- c-BN, carbon–vacancy complex (CB–VB), charge -1, Cs symmetry, atom: the defect's C, with 4 N as neighbours: DFT-r2SCAN largest eigenvalue of the on-site force-constant matrix (all other atoms held fixed) 47.2 eV/Å², on-site IFC (intermediate axis, other atoms fixed) 37.5 eV/Å², on-site IFC (softest axis, other atoms fixed) 29.9 eV/Å²
- α-Al2O3 (space group R-3c), Si on Al's site next to interstitial O, charge -3, C1 symmetry, atom: the defect's O, with 4 Al and 1 O as neighbours: DFT-r2SCAN (remark: may depend on the cell's size and k-points) largest eigenvalue of the on-site force-constant matrix (all other atoms held fixed) 30.5 eV/Å², on-site IFC (intermediate axis, other atoms fixed) 21.5 eV/Å², on-site IFC (softest axis, other atoms fixed) 17.3 eV/Å²
- ordered Hf0.5Zr0.5O2 (space group Pc, #7), carbon–tungsten complex (CO–WHf), polar orthorhombic phase, Hf and Zr in alternate (001) planes, charge -1, at a 3-fold site of O, C1 symmetry, atom: the defect's C, with 1 W, 2 Zr and 1 O as neighbours: DFT-r2SCAN largest eigenvalue of the on-site force-constant matrix (all other atoms held fixed) 43.9 eV/Å², on-site IFC (intermediate axis, other atoms fixed) 20.2 eV/Å², on-site IFC (softest axis, other atoms fixed) 5.58 eV/Å²
- Si, gallium–lithium complex (Ga(Si)–Li(i)), charge 0, C3v symmetry, atom: the defect's Li, with 1 Ga and 9 Si as neighbours: DFT-r2SCAN largest eigenvalue of the on-site force-constant matrix (all other atoms held fixed) 4.47 eV/Å², on-site IFC (intermediate axis, other atoms fixed) 3.70 eV/Å², on-site IFC (softest axis, other atoms fixed) 3.68 eV/Å²
- In1 P1, magnesium–silicon complex (MgIn–SiIn), charge 0, Cs symmetry, atom: the defect's Si, with 4 P as neighbours: DFT-r2SCAN (remark: further local modes may be missing) largest eigenvalue of the on-site force-constant matrix (all other atoms held fixed) 12.8 eV/Å², on-site IFC (intermediate axis, other atoms fixed) 11.7 eV/Å², on-site IFC (softest axis, other atoms fixed) 11.5 eV/Å²
- beta-SiC, boron–carbon complex (BSi–CSi), 3C polytype, charge +1, Cs symmetry, atom: the defect's B, with 3 C as neighbours: DFT-r2SCAN (remark: the structure may be metastable in r2SCAN) largest eigenvalue of the on-site force-constant matrix (all other atoms held fixed) 22.9 eV/Å², on-site IFC (intermediate axis, other atoms fixed) 22.6 eV/Å², on-site IFC (softest axis, other atoms fixed) 14.5 eV/Å²
- cubic diamond (C), oxygen–oxygen complex (OC–OC), charge -2, C2h symmetry, atom: one of the defect's two O, with 2 C as neighbours: DFT-r2SCAN largest eigenvalue of the on-site force-constant matrix (all other atoms held fixed) 55.3 eV/Å², on-site IFC (intermediate axis, other atoms fixed) 36.2 eV/Å², on-site IFC (softest axis, other atoms fixed) 11.8 eV/Å²
- monoclinic ZrO2 (space group P21/c, #14), nitrogen–titanium complex (NO–TiZr), charge +4, at a 3-fold site of O, C1 symmetry, atom: the defect's N, with 2 O and 2 Zr as neighbours: DFT-r2SCAN largest eigenvalue of the on-site force-constant matrix (all other atoms held fixed) 44.7 eV/Å², on-site IFC (intermediate axis, other atoms fixed) 28.1 eV/Å², on-site IFC (softest axis, other atoms fixed) 5.01 eV/Å²
- Mg1 O1, sodium–hydrogen complex (Na(Mg)–H(i)), charge 0, Cs symmetry, atom: the defect's Na, with 1 H and 6 O as neighbours: DFT-r2SCAN largest eigenvalue of the on-site force-constant matrix (all other atoms held fixed) 14.2 eV/Å², on-site IFC (intermediate axis, other atoms fixed) 9.49 eV/Å², on-site IFC (softest axis, other atoms fixed) 9.24 eV/Å²
- hexagonal La2O3 (space group P-3m1, #164), aluminum–aluminum complex (AlLa–AlLa), charge 0, Ci but nearly C2h symmetry, atom: the other of the defect's two Al, with 4 O and 1 Al as neighbours: DFT-r2SCAN largest eigenvalue of the on-site force-constant matrix (all other atoms held fixed) 28.8 eV/Å², on-site IFC (intermediate axis, other atoms fixed) 27.6 eV/Å², on-site IFC (softest axis, other atoms fixed) 16.3 eV/Å²
- bixbyite Sc2O3, aluminum–hydrogen complex (Al(Sc)–H(i)), charge +1, C1 symmetry, atom: the defect's Al, with 6 O as neighbours: DFT-r2SCAN largest eigenvalue of the on-site force-constant matrix (all other atoms held fixed) 16.8 eV/Å², on-site IFC (intermediate axis, other atoms fixed) 15.1 eV/Å², on-site IFC (softest axis, other atoms fixed) 11.6 eV/Å²
- wurtzite ZnO (space group P63mc), Al on Zn's site next to Mg on Zn's site, charge +1, Cs symmetry, atom: the defect's Al, with 4 O as neighbours: DFT-r2SCAN largest eigenvalue of the on-site force-constant matrix (all other atoms held fixed) 25.5 eV/Å², on-site IFC (intermediate axis, other atoms fixed) 25.3 eV/Å², on-site IFC (softest axis, other atoms fixed) 23.9 eV/Å²
- 2H-MoS2, fluorine–hydrogen complex (F(S)–H(i)), 2H polytype, at the measured lattice, charge -1, Cs symmetry, atom: the defect's H, with 2 Mo and 1 F as neighbours: DFT-r2SCAN largest eigenvalue of the on-site force-constant matrix (all other atoms held fixed) 5.58 eV/Å², on-site IFC (intermediate axis, other atoms fixed) 4.55 eV/Å², on-site IFC (softest axis, other atoms fixed) 2.75 eV/Å², harmonic zero-point energy difference (H minus D) 58 meV
- wurtzite GaN (space group P63mc), Be on Ga's site next to Be on Ga's site, charge -1, Cs symmetry, atom: the defect's Be with the shorter distance to its nearest N, with 3 N as neighbours: DFT-r2SCAN largest eigenvalue of the on-site force-constant matrix (all other atoms held fixed) 14.7 eV/Å², on-site IFC (intermediate axis, other atoms fixed) 13.8 eV/Å², on-site IFC (softest axis, other atoms fixed) 6.72 eV/Å²
- As1 Ga1, nitrogen–silicon complex (NAs–SiGa), charge -1, Cs symmetry, atom: the defect's N, with 1 Si and 2 Ga as neighbours: DFT-r2SCAN largest eigenvalue of the on-site force-constant matrix (all other atoms held fixed) 27.1 eV/Å², on-site IFC (intermediate axis, other atoms fixed) 14.3 eV/Å², on-site IFC (softest axis, other atoms fixed) 2.84 eV/Å²
- zinc-blende ZnS, hydrogen interstitial defect (H(i)), charge -1, C2v symmetry, atom: the defect's H, with 2 Zn as neighbours: DFT-r2SCAN largest eigenvalue of the on-site force-constant matrix (all other atoms held fixed) 6.03 eV/Å², on-site IFC (intermediate axis, other atoms fixed) 4.27 eV/Å², on-site IFC (softest axis, other atoms fixed) 2.47 eV/Å², harmonic zero-point energy difference (H minus D) 57 meV
- diamond-cubic Ge (space group Fd-3m), Si on Ge's site next to Si on Ge's site, at the measured lattice, charge 0, D3d symmetry, atom: one of the defect's two Si, with 1 Si and 3 Ge as neighbours: DFT-r2SCAN largest eigenvalue of the on-site force-constant matrix (all other atoms held fixed) 12.8 eV/Å², on-site IFC (intermediate axis, other atoms fixed) 12.2 eV/Å², on-site IFC (softest axis, other atoms fixed) 12.2 eV/Å²
- rhombohedral perovskite LaAlO3, nitrogen–vacancy complex (NO–VLa), charge +1, C1 symmetry, atom: the defect's N, with 2 O and 1 La as neighbours: DFT-r2SCAN largest eigenvalue of the on-site force-constant matrix (all other atoms held fixed) 36.9 eV/Å², on-site IFC (intermediate axis, other atoms fixed) 23.1 eV/Å², on-site IFC (softest axis, other atoms fixed) 3.69 eV/Å²
- cubic Y2O3, nitrogen–silicon complex (NO–SiY), charge +3, C1 symmetry, atom: the defect's N, with 1 O, 1 Si and 1 Y as neighbours: DFT-r2SCAN largest eigenvalue of the on-site force-constant matrix (all other atoms held fixed) 28.8 eV/Å², on-site IFC (intermediate axis, other atoms fixed) 21.9 eV/Å², on-site IFC (softest axis, other atoms fixed) 5.24 eV/Å²
- Ga1 P1, oxygen–hydrogen complex (O(P)–H(i)), charge 0, C3v symmetry, atom: the defect's H, with 1 Ga as neighbours: DFT-r2SCAN (remark: the cell may be too small) largest eigenvalue of the on-site force-constant matrix (all other atoms held fixed) 16.7 eV/Å², on-site IFC (intermediate axis, other atoms fixed) 0.70 eV/Å², on-site IFC (softest axis, other atoms fixed) 0.69 eV/Å², harmonic zero-point energy difference (H minus D) 53 meV
- beta-Ga2O3 (space group C2/m, #12), calcium–silicon complex (CaGa–SiGa), charge 0, at a 6-fold site of Ga and a 4-fold site of Ga, C1 symmetry, atom: the defect's Si, with 4 O as neighbours: DFT-r2SCAN largest eigenvalue of the on-site force-constant matrix (all other atoms held fixed) 49.4 eV/Å², on-site IFC (intermediate axis, other atoms fixed) 42.4 eV/Å², on-site IFC (softest axis, other atoms fixed) 36.2 eV/Å²
- CuAu-type In0.5Ga0.5As, carbon–tin complex (CAs–SnIn), In and Ga in alternate (001) planes (the real alloy is mostly random), charge 0, Cs symmetry, atom: the defect's C, with 2 Ga, 1 Sn and 1 In as neighbours: DFT-r2SCAN largest eigenvalue of the on-site force-constant matrix (all other atoms held fixed) 11.4 eV/Å², on-site IFC (intermediate axis, other atoms fixed) 11.2 eV/Å², on-site IFC (softest axis, other atoms fixed) 10.7 eV/Å²
- wurtzite AlN (space group P63mc), Be on Al's site next to Ge on Al's site, charge +1, C1 symmetry, atom: the defect's Be, with 3 N as neighbours: DFT-r2SCAN largest eigenvalue of the on-site force-constant matrix (all other atoms held fixed) 15.0 eV/Å², on-site IFC (intermediate axis, other atoms fixed) 12.0 eV/Å², on-site IFC (softest axis, other atoms fixed) 6.54 eV/Å²
- Hf1 O4 Si1 (space group I41/amd, #141), phosphorus–vacancy complex (PSi–VSi), charge 0, C1 symmetry, atom: the defect's O, with 1 O and 2 Hf as neighbours: DFT-r2SCAN largest eigenvalue of the on-site force-constant matrix (all other atoms held fixed) 42.8 eV/Å², on-site IFC (intermediate axis, other atoms fixed) 14.8 eV/Å², on-site IFC (softest axis, other atoms fixed) 4.11 eV/Å²
- tetragonal GeO2, nitrogen–hydrogen complex (N(O)–H(i)), charge +1, Cs symmetry, atom: the defect's N, with 3 Ge as neighbours: DFT-r2SCAN largest eigenvalue of the on-site force-constant matrix (all other atoms held fixed) 29.0 eV/Å², on-site IFC (intermediate axis, other atoms fixed) 24.2 eV/Å², on-site IFC (softest axis, other atoms fixed) 9.87 eV/Å²
- Hf1 O2 (space group Pca21, #29), nitrogen–zirconium complex (NO–ZrHf), charge +1, at a 3-fold site of O, C1 symmetry, atom: the defect's N, with 1 O, 3 Hf and 1 Zr as neighbours: DFT-r2SCAN (remark: the structure may be metastable in r2SCAN) largest eigenvalue of the on-site force-constant matrix (all other atoms held fixed) 24.0 eV/Å², on-site IFC (intermediate axis, other atoms fixed) 15.8 eV/Å², on-site IFC (softest axis, other atoms fixed) 9.55 eV/Å²
- zinc-blende CdTe (space group F-43m), Ag on Cd's site next to Cl on Te's site, charge 0, C3v symmetry, atom: the defect's Cl, with 3 Cd as neighbours: DFT-r2SCAN largest eigenvalue of the on-site force-constant matrix (all other atoms held fixed) 2.34 eV/Å², on-site IFC (intermediate axis, other atoms fixed) 2.28 eV/Å², on-site IFC (softest axis, other atoms fixed) 1.12 eV/Å²
- anatase TiO2 (space group I41/amd, #141), nitrogen–nitrogen complex (NO–NO), charge +2, Ci but nearly C2h symmetry, atom: the other of the defect's two N, with 1 N and 3 Ti as neighbours: DFT-r2SCAN largest eigenvalue of the on-site force-constant matrix (all other atoms held fixed) 63.7 eV/Å², on-site IFC (intermediate axis, other atoms fixed) 21.7 eV/Å², on-site IFC (softest axis, other atoms fixed) 4.64 eV/Å²
- bixbyite In2O3 (space group Ia-3), interstitial F, charge -1, C3 symmetry, atom: the defect's F, with 4 In and 6 O as neighbours: DFT-r2SCAN largest eigenvalue of the on-site force-constant matrix (all other atoms held fixed) 11.7 eV/Å², on-site IFC (intermediate axis, other atoms fixed) 11.6 eV/Å², on-site IFC (softest axis, other atoms fixed) 5.03 eV/Å²
- cubic BAs, beryllium–hydrogen complex (Be(B)–H(i)), charge 0, Cs symmetry, atom: the defect's Be, with 1 H and 4 As as neighbours: DFT-r2SCAN largest eigenvalue of the on-site force-constant matrix (all other atoms held fixed) 18.9 eV/Å², on-site IFC (intermediate axis, other atoms fixed) 16.5 eV/Å², on-site IFC (softest axis, other atoms fixed) 6.78 eV/Å²